Calculated properties

NbAs (I4₁md), free-standing (001) slab, 0.59 nm thick,, non-symmetric slab, 4 layers of atoms, niobium-terminated upper face decorated with ordered oxygen adatoms (8.3 nm⁻²), at 300 K, current parallel to the less resistive <100> axis in the film plane by PBEsol on rescaled r²SCAN geometries (remark: not checked against measurements) → conductance per unit width in the ballistic limit 3.96 G₀/nm, conductance per unit cross-section in the ballistic limit 0.525 ×10¹⁵ S/m², ratio of ballistic conductance per cross-sectional area to that of the bulk 9.66, conductivity ratio σ/σ_bulk assuming equal, constant relaxation times 9.51, ballistic conductance relative to the clean film along the same crystal direction 0.837
Cu(111) (clean surface), reaction Hf(OtBu)4 → C16H35HfO4* + H* (by C-H scission; Hf(OtBu)4 = tetrakis(tert-butoxo)hafnium) at a full inhibitor layer of butanethiol (bound by BuSH → C4H9S* + ½ H2; 6.1 per nm²), less one molecule per cell,, simulation cell cross-section 1.48 nm² by rev-vdW-DF2//r²SCAN+rVV10 (remark: not checked against measurements; a surface atom is drawn up, over an unknown barrier) → reaction energy from the separated reactants to the adsorbed products 1.31 eV
gas-phase dissociative ionization e⁻ + InMe(NH3) → InMe + NH3⁺ + 2 e⁻ by ωB97M-V//ωB97X-D3(BJ) (remark: not checked against measurements) → reaction threshold energy from thermochemistry at 0 K 10.44 eV
dissociative ionization of gas-phase HfF(OH)₂ by electron impact to give Hf(OH)₂⁺ + F + 2e⁻ by r²SCAN-D4//ωB97X-D3(BJ) (remark: not checked against measurements) → reaction threshold energy from thermochemistry at 0 K 13.29 eV
Al(CH₃)₃* fragmentation step giving Al(CH₃)₂* + CH₃* on a RhAl(110) slab with an Al/Rh mixed termination by harmonic transition-state theory on RPBE//rev-vdW-DF2 → log10 of the forward rate constant in s⁻¹ at 200 °C 12.9, log10 of the forward rate constant in s⁻¹ at 300 °C 12.9, log10 of the forward rate constant in s⁻¹ at 400 °C 12.9, log10 of the reverse rate constant in s⁻¹ at 300 °C, per site at unit coverages 12.5, common logarithm of the reaction probability per molecule striking the surface from the gas at 300 °C -1.8
amorphous indium gallium oxide with an atomic In:Ga ratio of 1:5, Ga atom (bonded to 4 O; 4.00 Å from the defect) at interstitial H (charge -1; as H on metal; nearest metals Ga at 1.7 Å, In at 2.3 Å, Ga at 2.5 Å, In at 2.8 Å and In at 3.1 Å) by r²SCAN (remark: such values missed their lab check; a learned potential made the glass; usually not the lowest form at this charge) → ⁷¹Ga quadrupolar coupling constant C_Q 9.9 MHz, asymmetry parameter of the nuclear quadrupole interaction 0.39
SiH₂Cl₂ adsorbed on hydroxylated wurtzite ZnO(101̄0), with 3.0 terminal OH, 3.0 bridging OH and 3.0 H₂O per nm², coverage 0.75 per nm², reacted: split into SiOH3Cl (with OH from the surface, unbound) and Cl (on Zn), 1 Si-Cl bond opened by r²SCAN+rVV10 (remark: not checked against measurements; other products may be lower) → adsorption energy of the reacted state relative to the gas-phase molecule (negative if exothermic) -1.69 eV
a Ga dangling bond (backed by two As and one O) near the interface of Al2O3 on Ga-terminated GaAs(001), 0.8 Å into the GaAs from interface 1, the upper cation-terminated (001) face of GaAs against Al2O3, total charge 0, reaction: Ga-H + HF → Ga-F + H2 by HSE (remark: one path at one site in one model; the products have a lower arrangement; not checked against measurements) → product-state energy referenced to the isolated neutral passivated defect and gaseous HF -0.28 eV
reaction SiCl* + H* → HCl* + Si* on Si-terminated CoSi₂(111) by optB88-vdW//rev-vdW-DF2 (remark: not checked against measurements) → reaction energy at infinite separation of the adsorbed species 1.26 eV
adsorbed Ti cluster of size n = 6 on Ta(110), adsorbed without reacting with the surface by GGA-PBEsol (remark: the same calculation in r2SCAN+rVV10 missed its lab check) → energy of the heaped or upright form less the flat-lying form 1.47 eV
gas-phase ion-pair formation e⁻ + AlMe2(nBu) → AlMe(nBu)⁺ + CH3⁻ + e⁻ by CCSD(T)//ωB97X-D3(BJ) (remark: not checked against measurements) → reaction threshold energy from thermochemistry at 0 K 9.16 eV
gaseous TaBr, name: tantalum monobromide by ωB97M-V//ωB97X-D3(BJ) (remark: a ground state's spin is unsure) → spin multiplicity of the ground state 3
lone Ru adatom on the Ga-alloyed W(110) surface, with Ga in 25% of top-layer sites by RPBE (remark: the same calculation in r2SCAN+rVV10 missed its lab check on metal adatoms; the added element's arrangement is assumed) → adatom binding energy relative to the free atom (negative = bound) -5.642 eV
single gas-phase pair of neutral He and Te atoms, lowest state identified, atoms colliding head-on, vs. initial relative kinetic energy by scalar-relativistic MP2 (remark: not checked against measurements) → distance of closest approach r0 at E = 1 eV 2.065 angstrom, distance of closest approach r0 at E = 3 eV 1.500 angstrom, distance of closest approach r0 at E = 10 eV 1.176 angstrom, distance of closest approach r0 at E = 30 eV 0.936 angstrom, distance of closest approach r0 at E = 100 eV 0.684 angstrom, distance of closest approach r0 at E = 300 eV 0.4649 angstrom
tetragonal P42/nmc Hf₀.₅Zr₀.₅O₂ with Ce substituting 6.25% of the cations, on a (111) polar-phase template at 0% epitaxial strain, in its own energetically favored orientation, one Hf₁₅Zr₁₅Ce₂O₆₄ quasirandom configuration by r²SCAN+rVV10 (remark: not checked against measurements) → pseudocubic short-axis length 5.085 angstrom, length of the middle pseudocubic axis 5.091 angstrom, max(apc, bpc, cpc) 5.216 angstrom
SiF(OH)⁻ formation by electron attachment to gas-phase SiOF(OH) with loss of a neutral oxygen atom by B2GP-PLYP-D3(BJ)//ωB97X-D3(BJ) (remark: not checked against measurements) → reaction threshold energy from thermochemistry at 0 K 5.57 eV
InGaZnO₄ in a low-density amorphous state at 4.75 g/cm³, Zn atom (bonded to 4 O; 3.45 Å from the defect) at interstitial H (charge -1; as H on metal; nearest metals Ga at 1.7 Å, Zn at 1.7 Å, Zn at 3.4 Å, In at 3.6 Å and Zn at 3.6 Å) by r²SCAN (remark: not checked against measurements; a learned potential made the glass; usually not the lowest form at this charge; without the cell's charged background, about 0.2 eV higher per unit of positive charge; with the core hole its sign may differ) → Zn 1s XPS binding energy shift (initial-state approximation) referenced to the mean of all Zn sites in the defect-free film -0.47 eV, Zn 1s binding energy shift in the initial-state approximation, relative to the same atom without the defect -0.23 eV
gas-phase dissociative electron attachment e⁻ + GaF3(OMe2) → GaF3⁻ + Me2O by r²SCAN-D4//ωB97X-D3(BJ) (remark: not checked against measurements) → reaction threshold energy from thermochemistry at 0 K -0.63 eV
attack of H₃PO₄(aq) that breaks the Si–N bond of Si(NH₂)₂F-NHSiH₃ (a cluster representing silicon nitride), explicit solvation by 4 further H2O, 1 mol dm⁻³ etchant, by an associative mechanism by ωB97M-V/SMD//B3LYP-D4 (remark: this method missed its lab check) → G(reactant complex) − G(separated reactants) at 25 °C 7.4 kJ/mol, G_rel of the 1st TS (forming Si–O bond, 25 °C, zero at separated reactants) 7.6 kJ/mol, relative Gibbs energy of intermediate 1 (adduct, 25 °C, separated reactants = 0) -34.1 kJ/mol, Gibbs energy ΔG at 25 °C of transition state 2 (2 hydrogen transfers) referenced to infinitely separated reactants -9.9 kJ/mol, free energy of intermediate 2 (an adduct) with respect to the isolated reactants at 25 °C -57.9 kJ/mol, free-energy change at 25 °C on going from the isolated reactants to the third transition state (formation of the Si-O bond) -35.9 kJ/mol
hafnon (HfSiO₄), migration of the titanium interstitial, path: the lowest for long-range travel along one line, charge +2 by GGA-PBEsol (remark: the supercell may bias an open shell's anisotropy; not checked against measurements) → lowest eigenvalue of the saddle-point elastic dipole tensor relative to the orientation-averaged ground state (positive for lattice expansion) -5.9 eV, second-largest eigenvalue of the migration dipole tensor P_sad − ⟨Pgs⟩, ground state averaged over its orientations, positive sign for dilation 0.9 eV, ΔP_max, largest principal elastic dipole of the transition state after subtracting the orientation-averaged ground-state dipole (positive for dilatation of the crystal) 5.6 eV
gas-phase reaction RuF → Ru + F by PBE0-D3(BJ) (remark: not checked against measurements; spin-orbit coupling is treated only roughly) → DH_298 (bond dissociation enthalpy) 393.7 kJ/mol, ΔS_rxn at 298 K and 1 bar 105 J/(mol K)
O-site N in amorphous In-Ga mixed oxide ([In]:[Ga] = 3:1), O site with bond lengths of 1.89, 1.98 Å (O–Ga) and 2.15, 2.45 Å (O–In) before defect formation, εF at the CBM, μ = ½E(N₂) and ½E(O₂) by r²SCAN (remark: a learned potential made the glass; not checked against measurements, and a related check on crystals missed; one site in one model) → E^f (q = +1) 4.71 eV, E^f (q = -1) 4.28 eV
single gas-phase pair of neutral Ti and Nb atoms, lowest state found, referenced to the free atoms by scalar-relativistic LDA (remark: not checked against measurements) → interaction energy at a separation of 2 Å -5.260 eV
SiOCH, modeled as methylated amorphous SiO₂ with 2.8 Si-CH₃ and 1.4 OH per nm², reaction OH* + HexSH → C6H13S* + H2O (HexSH = hexanethiol), A = 1.45 nm², P = 10 Pa by transition-state theory on HSE06-D3(BJ)//r²SCAN+rVV10 (remark: r2SCAN+rVV10 missed its lab check on sticking probabilities; one patch of a glass that a learned potential made; the slab may have a lower form) → Arrhenius activation energy for reaction from the adsorbed state (250 °C) 1.70 eV, base-10 logarithm of the unimolecular rate constant from the adsorbed state in s⁻¹ at 250 °C -4.5, base-10 logarithm of the reverse rate coefficient in s⁻¹ at 250 °C 2.3, log10 of the reaction probability per impingement at T = 250 °C -13.8
wurtzite GaN with 16.7% Ca and 16.7% Si on the cation sublattice, fully relaxed Ga₃₂Ca₈Si₈N₄₈ supercell, one special quasi-random structure by r²SCAN+rVV10 → mean BEC of Ga perpendicular to c 2.68 e, mean c-axis Born effective charge of Ga 2.77 e, mean BEC of Ca perpendicular to c 2.21 e, mean c-axis Born effective charge of Ca 2.28 e, mean BEC of Si perpendicular to c 3.17 e, mean c-axis Born effective charge of Si 3.23 e
monoclinic (P21/c) HfO2 with Gd on 6.25% of the cation sites and F on 3.12% of the anion sites, stress-free, one quasi-random Hf30Gd2O62F2 cell by GGA-PBEsol (remark: not checked against measurements) → pseudocubic short-axis length 5.133 angstrom, length of the middle pseudocubic axis 5.195 angstrom, max(apc, bpc, cpc) 5.296 angstrom
Ru₂Si (Pnma), 0.2 atomic percent excess silicon by r²SCAN + transition-state theory with r²SCAN vibrations (remark: this method missed its lab check on diffusion in compounds; a lower path may exist) → Ea(Df.u., ∥ a, 300 °C) for net transport of whole formula units, non-tracer 2.88 eV, log10 of the mass-transport (not tracer) diffusion coefficient of whole formula units in cm²/s at 100 °C along the a axis -41.4, log10 of the mass-transport (not tracer) diffusion coefficient of whole formula units in cm²/s at 300 °C along the a axis -27.8, log10 of the mass-transport (not tracer) diffusion coefficient of whole formula units in cm²/s at 400 °C along the a axis -24.0, D0,a(formula unit), net transport, not tracer 0.004 cm²/s, activation volume ΔV* of the net-transport diffusion coefficient of complete formula units along a (not a tracer coefficient) 0.94 atomic volumes
cubic AlAs, chromium interstitial, chemical potentials referenced to the elemental phases by r²SCAN with HSE06 band edges (remark: a lower state may be missing; not checked against measurements) → formation energy (EF = Eg/2) 1.62 eV, q minimizing the formation energy E_f(q) at EF = Eg/2 above the VBM 1 e
Pca2_1 HfO₂ (101) slab in vacuum (8 cation layers), polar axis [001], H₂O-covered surfaces (5 H₂O/36 Å² each) by one-shot HSE06 on r²SCAN+rVV10 orbitals and geometries (remark: not checked against measurements; it may have no barrier to the lower form; some molecules are loosely bound and turn easily; sensitive to the arrangement of H; only metastable) → Δ(E_vac − E_VBM) relative to the bare film (bulk VBM, mean of the two faces) 0.62 eV
β-Si₃N₄, iron interstitial, net spin moment: 3 μB for charge -1, 2 μB for charge -2, metastable defect configuration for charge -2 by HSE → ΔQ (-1/-2) 2.58 amu^½ Å, largest atomic displacement between the -1 and -2 charge states 0.42 angstrom
gas-phase dissociative ionization e⁻ + RuMeCl2 → RuCl2 + CH3⁺ + 2 e⁻ by B2GP-PLYP-D3(BJ)//ωB97X-D3(BJ) (remark: not checked against measurements) → reaction threshold energy from thermochemistry at 0 K 11.67 eV
Si-Si bond cleavage in SiF₃-SiH₃ (a cluster model of silicon) by OH⁻ in aqueous solution, 1 M etchant, 3 more waters treated explicitly, associative channel, distinct from the lowest-lying path found by LC-ωPBE-D3(BJ)/SMD//B3LYP-D4 (remark: this method missed its lab check; rough, as a constrained structure stands in for a saddle) → free energy of activation ΔG_act (25 °C, max. rise from reactants or any prior minimum) 95.4 kJ/mol